Calculations on Zn2GeSiN4 (I-42m) with MVS yield a harmonic mean of the directional hole effective masses of 1.253 m_0.

Calculations on K2RbI3 (P-3m1) with optB88-vdW yield a harmonic mean of the directional hole effective masses of 1.030 m_0.

Calculations on Ba3PtO4 (I4/mmm) with hybrid DFT (HSE06) (remark: doubtful) yield a harmonic mean of the directional hole effective masses of 2.582 m_0.

With r2SCAN-L, we obtain for BiSc2SbSe4Te2 (Cm) a harmonic mean of the directional hole effective masses of 0.447 m_0.

Calculations on OsTaLiGe (F-43m) with MS2 yield a harmonic mean of the directional hole effective masses of 0.479 m_0.

Calculations on Hf2Ir2BiSb (P-4m2) with DFT-PBEsol (remark: doubtful: the gap is so narrow that the bands may be inverted) yield a harmonic mean of the directional hole effective masses of 0.142 m_0.

With DFT (r2SCAN), we obtain for InCdAsS (R3m) a harmonic mean of the directional hole effective masses of 0.119 m_0.

Calculations on Au2KCs3As2 (Pm) with r2SCAN+D4 yield a harmonic mean of the directional hole effective masses of 1.427 m_0.

Calculations on SnCaSr (F-43m) with hybrid DFT (HSE06) (remark: doubtful) yield a harmonic mean of the directional hole effective masses of 1.360 m_0.

With DFT (r2SCAN), we obtain for NbAlPb2O6 (Pmm2) a harmonic mean of the directional hole effective masses of 0.524 m_0.

Calculations on Sr2BaAs2 (P-3m1) with DFT (LDA) (remark: doubtful) yield a harmonic mean of the directional hole effective masses of 0.542 m_0.

With BEEF-vdW, we obtain for SrGeCl6 (Fm-3m) (remark: doubtful) a harmonic mean of the directional hole effective masses of 2.499 m_0.